First-principles data

reaction CF3C(O)2CHC(CF3)O* → hfac* + O* on Ir(211), hfac: hexafluoroacetylacetonate | optB88-vdW//rev-vdW-DF2 (remark: not checked against measurements) | reaction energy at infinite separation of the adsorbed species: -1.05 eV
Ti(NH2)I3 + H → Ti(NH2)I2 + HI reaction with all species adsorbed on N/Ti-terminated TiN(100) | r2SCAN+rVV10//rev-vdW-DF2 (remark: this method puts whole depositions too far uphill) | reaction energy at infinite separation of the adsorbed species: 2.20 eV
a-Si3N4 with 4.3 NH2/nm² and 4.3 NH/nm², reaction FC6H4NH2 → C6H5FN* + H* (by N-H scission, opening one of the surface's Si-N bonds), simulation cell cross-section 1.16 nm² | HSE06-D3(BJ)//r2SCAN+rVV10 (remark: not checked against measurements; its edge-sharing tetrahedra may be unusually reactive; one patch of a glass that a learned potential made; the slab has a lower form) | reaction energy to the adsorbed products, relative to the separated reactants: -0.83 eV
surface reaction SiClCH2CHCH2* → SiCH2CHCH2* + Cl* on the Si-terminated PtSi(011) surface (axes b < a < c) | RPBE//rev-vdW-DF2 (remark: not checked against measurements) | reaction energy at infinite separation of the adsorbed species: -0.32 eV
decomposition of surface-bound N(CH3)3 to surface-bound CH3N(CH2)CH3 and hydrogen adatom on W(110) | rev-vdW-DF2 (remark: not checked against measurements) | reaction energy at infinite separation of the adsorbed species: -0.84 eV
AlH3F(ads) → AlH2F(ads) + H(ads) on Al-terminated RuAl(100) | r2SCAN+rVV10//rev-vdW-DF2 (remark: this method puts whole depositions too far uphill) | reaction energy at infinite separation of the adsorbed species: 0.79 eV
CH3NCH2* → CH3NCH* + H* step on the Si-terminated RhSi(011) slab (MnP prototype, axes b < a < c) | r2SCAN+rVV10//rev-vdW-DF2 (remark: not checked against measurements) | reaction energy at infinite separation of the adsorbed species: -0.07 eV
a-Al2O3 (7.2 OH/nm²), reaction O-H* + MoO2Cl2 → O-MoO2Cl* + HCl at a full inhibitor layer of butyltrihydroxysilane (bound by Si(nBu)(OH)3 + OH* → SiC4H11O3* + H2O; 3.6 per nm²), less one molecule per cell,, simulation cell cross-section 1.11 nm² | r2SCAN+rVV10 (remark: not checked against measurements; one patch of a glass that a learned potential made; the slab has a lower form) | reaction energy to the adsorbed products, relative to the separated reactants: -0.94 eV